amorphous InGaZnO4, O atom (bonded to 3 In and 1 Ga; to 2 In and 1 Ga without the defect; 2.97 Å from the defect) at interstitial H (charge -1; as H on metal; nearest metals Ga at 1.6 Å, In at 2.1 Å, In at 2.7 Å, Zn at 3.3 Å and In at 3.4 Å) | DFT (r2SCAN) (remark: not checked against measurements; a learned potential made the glass; usually not the lowest form at this charge; without the cell's charged background, about 0.2 eV higher per unit of positive charge; with the core hole its sign may differ) | initial-state O 1s core-level binding energy shift relative to the O average in the defect-free film -0.02 eV | O 1s binding energy shift without final-state effects, relative to the same atom in the absence of the defect 0.40 eV